1. monoclinic ZrO2, Al substitutional on Zr, charge state -1: HSE06 distance from Al to O (the 7th nearest O) 2.81 Å, stretching force constant between Al and O (the 7th nearest O) -1.7 eV/Å²
2. a-In-Ga-Zn-O (In:Ga:Zn = 5:1:6) containing an H_i defect, sample #7, 162 atoms: HSE06 (relaxed in HSE06) (remark: a learned potential made the glass; not checked against measurements; the RPA puts such levels lower in energy) transition level below conduction band (+1/-1, between each charge's most stable site, counting only the hydride at -1) -1.03 eV, transition level below conduction band (+1/-1, between each charge's most stable site) -0.55 eV
3. hydroxylated α-Al2O3(0001), with 15.3 bridging OH per nm², Cl atom (bonded to Ga; accepting 2 H bonds from O) of intact adsorbed GaCl, coverage 0.73 per nm²: r2SCAN ΔSCF on r2SCAN+rVV10 geometries (remark: not checked against measurements; partly dissociated, with a bond stretched by over 18%) core-level Cl 2p3/2 binding-energy shift (relative to Cl bonded to Ga in gaseous GaCl) -3.31 eV, initial-state part of the Cl 2p3/2 shift (relative to Cl bonded to Ga in gaseous GaCl) -2.17 eV, final-state (screening) part of the Cl 2p3/2 shift (relative to Cl bonded to Ga in gaseous GaCl) -1.14 eV
4. aqueous cleavage of the Ge-Ge bond of GeH3-GeH3 (a cluster model of germanium) by F⁻, 3 extra explicit H2O, [etchant] = 1 M, direct route, no adduct: ωB97M-V/C-PCM//B3LYP-D4 (remark: this method missed its lab check) Gibbs energy of the reactant complex relative to the separated reactants (25 °C) 43.1 kJ/mol, Gibbs energy of the first intermediate relative to the separated reactants (with the bond broken and a new group on the center, 25 °C) 128.6 kJ/mol, Gibbs energy of the second intermediate relative to the separated reactants (with the bond broken and a new group on the center, 25 °C) 120.1 kJ/mol, Gibbs energy of the third transition state relative to the separated reactants (H transfer, 25 °C) 142.1 kJ/mol, Gibbs energy of the product complex relative to the separated reactants (25 °C) 62.9 kJ/mol
5. low-density amorphous InGaZnO4 (5.53 g/cm³), Ga atom (bonded to 4 O; 3.33 Å from the defect) at interstitial H (charge -1; as H on metal; nearest metals Ga at 1.5 Å, Ga at 2.5 Å, Zn at 2.8 Å, Ga at 3.3 Å and Ga at 3.4 Å): HSE06 on r2SCAN geometries (remark: such values missed their lab check; a learned potential made the glass; usually not the lowest form at this charge; includes a lasting rearrangement of the glass) quadrupole coupling C_Q of ⁷¹Ga 15.4 MHz
6. wurtzite InN (P63mc), As on N's site: r2SCAN with HSE06 band edges (remark: a further charge may be stable; this method missed its lab check) highest stable charge 1 e, lowest stable charge 0.00 e
7. layered hexagonal (held flat) Al0.67Sc0.33N with In on 16.7% of the cation sites, stress-free, one quasi-random Al24Sc16In8N48 cell: PBEsol (remark: not checked against measurements) energy relative to the wurtzite phase 93.3 meV per formula unit
8. SiHCl3 + Al(CH3)3 → SiCl3CH3 + AlH(CH3)2 (gas-phase ligand exchange): ωB97X-D3(BJ) reaction entropy at 298 K and 1 bar -1.1 J/(mol K), zero-point contribution to the reaction enthalpy -1.1 kJ/mol
9. tetragonal P42/nmc Hf0.5Zr0.5O2 with Ce substituting 6.25% of the cations, Hf15Zr15Ce2O64 SQS supercell, one configuration, matched to the polar phase's (001) plane at 0% biaxial strain, own lowest-energy orientation: PBEsol (remark: the same calculation in r2SCAN+rVV10 missed its lab check) energy relative to the polar Pca21 film 43.7 meV per formula unit
10. Ta2Si (I4/mcm), 0.2 at.% excess Ta: RPBE + dilute-defect thermodynamics (remark: the same calculation in r2SCAN missed its lab check on diffusion in compounds) effective activation energy at 300 °C of diffusion by the Si vacancy, formation plus migration (along c) 1.76 eV, effective activation energy at 300 °C of diffusion by the Ta vacancy, formation plus migration (along c) 6.29 eV, effective activation energy at 300 °C of diffusion by the Ta antisite-vacancy pair, formation plus migration (along c) 2.21 eV, effective activation energy at 300 °C of diffusion by the divacancy, formation plus migration (along c) 4.44 eV, effective activation energy at 300 °C of diffusion by the Si interstitial, formation plus migration (along c) 7.86 eV, effective activation energy at 300 °C of diffusion by the Ta interstitial, formation plus migration (along c) 7.44 eV
11. zincite (ZnO), N substitutional on O paired with an O monovacancy, charge state -1: r²SCAN (remark: such values missed their lab check, which had only other elements) initial-state Zn 2p binding-energy shift from the perfect crystal (one atom 1.1 Å from the defect's centre) 0.30 eV, initial-state Zn 2p binding-energy shift from the perfect crystal (one atom 1.9 Å from the defect's centre) 0.51 eV, initial-state Zn 2p binding-energy shift from the perfect crystal (mean over 2 atoms 2.5 Å from the defect's centre) -0.60 eV, initial-state Zn 2p binding-energy shift from the perfect crystal (mean over 2 atoms 2.9 Å from the defect's centre) 0.67 eV, initial-state Zn 2p binding-energy shift from the perfect crystal (one atom 3.3 Å from the defect's centre) -0.53 eV
12. uncharged aqueous species [FeCl2(OH)(H2O)2], trigonal bipyramidal, sextet: ωB97M-V/SMD//B3LYP-D4 with 12 explicit outer waters total intrinsic atomic orbital charge on the outer waters 0.23 e